Compound  Space group  Theory  Highest polar LO phonon frequency [cm-1]
NiCs3F7  P4/mbm  r2SCAN+U  662